Calculated properties

[r2SCAN, with independent particles] Ta₃Ge (space group I4̄, No. 82): extinction coefficient k of the film at 365 nm = 2.62, thin-film refractive index (n) at λ = 365 nm = 2.87